tetragonal SnIn2ZnN4 (I-4) was studied in GGA-PBEsol (remark: without LO-TO splitting), where its highest-frequency Γ mode without LO–TO splitting equals 606 cm^-1.
Within GGA-PBEsol, monoclinic CuTi2 (P21/m) (remark: without LO-TO splitting) is found to have a highest-frequency Γ mode without LO–TO splitting of 271 cm^-1.
Within SevenNet-0 (machine-learned potential), rhombohedral ScLaO2 (R-3m) (P = 12 GPa) (remark: without LO-TO splitting) is found to have a highest-frequency Γ mode without LO–TO splitting of 680 cm^-1.
Within r²SCAN, cubic AuNi4Lu (F-43m) (constrained to the HfNi4Au lattice) (remark: without LO-TO splitting) is found to have a highest-frequency Γ mode without LO–TO splitting of 363 cm^-1.